Calculated properties

cubic NaClO3, p-type carriers | HSE06+SOC (remark: The holes are so heavy that they may hop rather than move in bands, which the calculation assumes) | absolute Seebeck coefficient S(T = 300 K) at doping level N = 1e+18 cm⁻³: 813 μV K⁻¹ | absolute Seebeck coefficient S(T = 300 K) at doping level N = 1e+19 cm⁻³: 615 μV K⁻¹ | absolute Seebeck coefficient S(T = 300 K) at doping level N = 1e+20 cm⁻³: 416 μV K⁻¹ | absolute Seebeck coefficient S(T = 300 K) at doping level N = 1e+21 cm⁻³: 215 μV K⁻¹
La2Pt2O7 (Fd-3m), holes | r2SCAN+SOC (remark: The undoped crystal's own electrons and holes change the coefficient by 10 μV/K or more up to 10¹⁹ per cm³ at 900 K, and the second set's often at heavier doping and lower temperature too. Those values, of which some even have their sign reversed, hang on the gap, and on giving electrons and holes the same relaxation time. r2SCAN usually makes a gap too narrow. HSE06 gives these bands a gap of 2.43 eV; The holes are so heavy that they may hop rather than move in bands, which the calculation assumes) | absolute Seebeck coefficient S(T = 300 K) at doping level N = 1e+18 cm⁻³: 804 μV K⁻¹ | absolute Seebeck coefficient S(T = 300 K) at doping level N = 1e+19 cm⁻³: 605 μV K⁻¹ | absolute Seebeck coefficient S(T = 300 K) at doping level N = 1e+20 cm⁻³: 407 μV K⁻¹ | absolute Seebeck coefficient S(T = 300 K) at doping level N = 1e+21 cm⁻³: 211 μV K⁻¹
half-Heusler ScPdBi (F-43m), electrons | HSE06+SOC | absolute Seebeck coefficient S(T = 300 K) at doping level N = 1e+18 cm⁻³: -385 μV K⁻¹ | absolute Seebeck coefficient S(T = 300 K) at doping level N = 1e+19 cm⁻³: -414 μV K⁻¹ | absolute Seebeck coefficient S(T = 300 K) at doping level N = 1e+20 cm⁻³: -219 μV K⁻¹ | absolute Seebeck coefficient S(T = 300 K) at doping level N = 1e+21 cm⁻³: -60 μV K⁻¹
MnAlSi (Pnma), n-type carriers | r2SCAN+SOC (remark: The undoped crystal's own electrons and holes change the coefficient by 10 μV/K or more up to 10¹⁸ per cm³ at 600 K and up to 10¹⁹ at 900 K, and the second set's often at heavier doping and lower temperature too. Those values hang on the gap, and on giving electrons and holes the same relaxation time) | absolute Seebeck coefficient S(T = 300 K) at doping level N = 1e+18 cm⁻³: -678 μV K⁻¹ | absolute Seebeck coefficient S(T = 300 K) at doping level N = 1e+19 cm⁻³: -481 μV K⁻¹ | absolute Seebeck coefficient S(T = 300 K) at doping level N = 1e+20 cm⁻³: -290 μV K⁻¹ | absolute Seebeck coefficient S(T = 300 K) at doping level N = 1e+21 cm⁻³: -128 μV K⁻¹
PuBr3-type DyCl3, n-type carriers | r2SCAN+SOC | absolute Seebeck coefficient S(T = 300 K) at doping level N = 1e+18 cm⁻³: -514 μV K⁻¹ | absolute Seebeck coefficient S(T = 300 K) at doping level N = 1e+19 cm⁻³: -318 μV K⁻¹ | absolute Seebeck coefficient S(T = 300 K) at doping level N = 1e+20 cm⁻³: -139 μV K⁻¹ | absolute Seebeck coefficient S(T = 300 K) at doping level N = 1e+21 cm⁻³: -37 μV K⁻¹
β-Ca3N2, n-type carriers | HSE06+SOC | absolute Seebeck coefficient S(T = 300 K) at doping level N = 1e+18 cm⁻³: -335 μV K⁻¹ | absolute Seebeck coefficient S(T = 300 K) at doping level N = 1e+19 cm⁻³: -153 μV K⁻¹ | absolute Seebeck coefficient S(T = 300 K) at doping level N = 1e+20 cm⁻³: -43 μV K⁻¹
ScHCl (R-3m), holes | HSE06+SOC | absolute Seebeck coefficient S(T = 300 K) at doping level N = 1e+18 cm⁻³: -29 μV K⁻¹ | absolute Seebeck coefficient S(T = 300 K) at doping level N = 1e+19 cm⁻³: -29 μV K⁻¹ | absolute Seebeck coefficient S(T = 300 K) at doping level N = 1e+20 cm⁻³: -27 μV K⁻¹ | absolute Seebeck coefficient S(T = 300 K) at doping level N = 1e+21 cm⁻³: 11 μV K⁻¹
LiAlMo2O8 (P-1), n-type carriers | r2SCAN+SOC (remark: The electrons are so heavy that they may hop rather than move in bands, which the calculation assumes) | absolute Seebeck coefficient S(T = 300 K) at doping level N = 1e+18 cm⁻³: -737 μV K⁻¹ | absolute Seebeck coefficient S(T = 300 K) at doping level N = 1e+19 cm⁻³: -538 μV K⁻¹ | absolute Seebeck coefficient S(T = 300 K) at doping level N = 1e+20 cm⁻³: -340 μV K⁻¹ | absolute Seebeck coefficient S(T = 300 K) at doping level N = 1e+21 cm⁻³: -144 μV K⁻¹